Computed values

LDA predicts that trigonal SnTiS2Te2 in No. 156 has a density of states within about 0.2 eV of the Fermi level of 0.391 states/eV per atom.
MVS gives orthorhombic PtIrPr in No. 74 (-1% axial strain in the [100] direction) a density of states within about 0.2 eV of the Fermi level of 0.907 states/eV per atom, a spin polarisation near the Fermi level of 38.83 % and a largest spin moment on one atom of 2.017 μB.
LDA gives tetragonal Hf2CuSb3 in No. 115 a density of states within about 0.2 eV of the Fermi level of 0.554 states/eV per atom.
LDA (VWN) gives orthorhombic PtIrNiV in No. 47 a density of states within about 0.2 eV of the Fermi level of 1.122 states/eV per atom, a mean Fermi velocity of 2.264 10⁵ m/s, a spin polarisation near the Fermi level of 16.77 % and a largest spin moment on one atom of 0.207 μB.
HSE06+D3(BJ) predicts that tetragonal Nb3Te2 in No. 139 has a density of states within about 0.2 eV of the Fermi level of 0.411 states/eV per atom, a shear modulus (Hill average) of 57.83 GPa, a Young's modulus (Hill average) of 145.1 GPa, an elastic constant C11 of 272.0 GPa, an elastic constant C12 of 90.42 GPa and an elastic constant C13 of 37.89 GPa.
PBEsol gives BaCaSiBi in Pmmm a density of states within about 0.2 eV of the Fermi level of 0.484 states/eV per atom, a mean Fermi velocity of 7.282 10⁵ m/s, a shear modulus (Hill average) of 21.91 GPa, a Young's modulus (Hill average) of 55.22 GPa, a Poisson's ratio (Hill average) of 0.260 and a longitudinal speed of sound in a polycrystal of 3.410 km/s.
LDA gives tetragonal InMgCa in No. 129 a density of states within about 0.2 eV of the Fermi level of 0.467 states/eV per atom.
r²SCAN gives Zr6GaAl in P-6m2 a density of states within about 0.2 eV of the Fermi level of 0.798 states/eV per atom.
r²SCAN gives tetragonal SnRh3 in No. 139 a density of states within about 0.2 eV of the Fermi level of 1.269 states/eV per atom, a mean Fermi velocity of 2.157 10⁵ m/s, a Drude plasma energy (mean over directions) of 4.173 eV, a Drude plasma energy (in the basal plane) of 4.327 eV, a Drude plasma energy (along c) of 3.848 eV and a resistivity times mean free path, ρλ (mean over directions) of 8.728 10⁻¹⁶ Ω m².
r²SCAN predicts that orthorhombic IrAgNiCo in No. 25 (-1% axial strain in the [010] direction) has a density of states within about 0.2 eV of the Fermi level of 0.893 states/eV per atom, a mean Fermi velocity of 2.690 10⁵ m/s, a spin polarisation near the Fermi level of -53.56 %, a largest spin moment on one atom of 2.147 μB, an energy relative to the unstrained cell of 0.999 meV/atom and a uniaxial stress, positive in tension of -2.588 GPa.
PBEsol gives tetragonal Ru6TiTa in No. 123 a density of states within about 0.2 eV of the Fermi level of 1.185 states/eV per atom, a shear modulus (Hill average) of 121.9 GPa, a Young's modulus (Hill average) of 320.6 GPa, an elastic constant C11 of 394.6 GPa, an elastic constant C12 of 237.4 GPa and an elastic constant C13 of 236.3 GPa.
HSE06 predicts that monoclinic VTaSi4 in No. 8 has a density of states within about 0.2 eV of the Fermi level of 0.460 states/eV per atom.
PBEsol gives tetragonal RuMo4 in No. 87 a density of states within about 0.2 eV of the Fermi level of 0.956 states/eV per atom, a Drude plasma energy (mean over directions) of 6.205 eV, a Drude plasma energy (in the basal plane) of 5.888 eV, a Drude plasma energy (along c) of 6.795 eV, a resistivity times mean free path, ρλ (mean over directions) of 6.665 10⁻¹⁶ Ω m² and a resistivity times mean free path, ρλ (in the basal plane) of 7.392 10⁻¹⁶ Ω m².
MS-PBEl predicts that monoclinic PtTa5 in No. 12 has a density of states within about 0.2 eV of the Fermi level of 0.637 states/eV per atom.
optB88-vdW gives rhombohedral Rh4Pt3Ir in No. 166 (at 1.5 GPa) a density of states within about 0.2 eV of the Fermi level of 1.623 states/eV per atom.
PBEsol predicts that tetragonal IrRuYSi2 in No. 119 has a density of states within about 0.2 eV of the Fermi level of 0.317 states/eV per atom, a shear modulus (Hill average) of 103.1 GPa, a Young's modulus (Hill average) of 259.5 GPa, an elastic constant C11 of 314.9 GPa, an elastic constant C12 of 134.4 GPa and an elastic constant C13 of 106.7 GPa.
r2SCAN+D3(BJ) predicts that trigonal ordered Hf0.5Zr0.5S1.5Te0.5 in No. 156 has a density of states within about 0.2 eV of the Fermi level of 0.189 states/eV per atom.
WC predicts that tetragonal InCu3Sb2 in No. 139 has a density of states within about 0.2 eV of the Fermi level of 0.393 states/eV per atom.
PBEsol+SOC gives hexagonal HfSi2 in No. 181 (in the TaSi2 lattice) a density of states within about 0.2 eV of the Fermi level of 0.355 states/eV per atom.
TPSS gives TiAuAl in P63/mmc a density of states within about 0.2 eV of the Fermi level of 0.916 states/eV per atom.
revTPSS predicts that cubic SnPtMgLi in No. 216 has a density of states within about 0.2 eV of the Fermi level of 0.266 states/eV per atom and a mean Fermi velocity of 9.895 10⁵ m/s.
r²SCAN gives Ca2Au4ZnGaIn2 in C222 (on the lattice of Ba2Au4ZnGaIn2) a density of states within about 0.2 eV of the Fermi level of 0.484 states/eV per atom.
WC gives cubic InCu4Sr in No. 216 a density of states within about 0.2 eV of the Fermi level of 0.442 states/eV per atom.
r²SCAN predicts that cubic PdSi2 in No. 225 (in the PdAl2 lattice) has a density of states within about 0.2 eV of the Fermi level of 0.308 states/eV per atom and a mean Fermi velocity of 8.453 10⁵ m/s.